compound & space group & system & method & workfunction [eV] \\
\hline
LaNiGe (001) & P4/nmm & no spin & r²SCAN & 2.03 \\
SrIr2Al2 (103) & P4/nmm & - & r²SCAN & 3.80 \\